Simulation summary

According to SevenNet-l3i5 (machine-learned potential), TiTa2Mo3 [Cmm2] (remark: without LO-TO splitting) has a maximum zone-center phonon frequency (no LO-TO splitting) of 232 cm^-1.

According to r2SCAN, TlKH2I4 [I422] has a volume per atom of 34.3 Å³ per atom.

According to WC, CuAgBi [P63mc] (on the lattice of CuInBi) has a DOS near EF (about ±0.2 eV) of 0.421 states/eV per atom.

According to HSE06, hcp Lu (remark: without LO-TO splitting) has a maximum zone-center phonon frequency (no LO-TO splitting) of 124 cm^-1.

According to vdW-DF2, NaScTe2 [P-3m1] has an elastic modulus C13 of 13.72 GPa, an elastic modulus C33 of 49.85 GPa, an elastic modulus C44 of 14.35 GPa, a VRH Poisson's ratio of 0.253, a vL (polycrystal) of 3.592 km/s and a speed of sound (shear waves, polycrystal) of 2.066 km/s.

At the PET-OMat-S (machine-learned potential) level, LiIrBi2O6 [R3] (-1.2% biaxial strain in the (11-20) plane) shows a strain-induced change in total energy of 1.209 meV atom⁻¹ and a direction-averaged in-plane stress σip (positive for tension) of -1.221 GPa.

According to r2SCAN, Sn2V5Zr [P-4m2] has a volume per atom of 16.3 Å³ per atom.

At the r2SCAN level, Ru2Ti [P-6m2] (at the lattice parameters of MoRu2) shows a ρλ product along [001] of 11.47 10⁻¹⁶ Ω m².